Crystal & Symmetry & Case & Theory & Result \\
\hline
Li$_{14}$P$_2$N$_6$O$_3$ & P-3 & biaxially strained by +1.2% in the (0001) plane & r2SCAN meta-GGA & E$_{strain}$ 1.139 meV/atom; average in-plane stress (tensile positive) 2.603 GPa \\
wurtzite CdTe & P6$_3$mc & shear strain of +3% between the [0001] and [11-20] directions & MACE-MPA-0 (machine-learned potential) & E$_{strain}$ 1.029 meV/atom; τ 0.299 GPa \\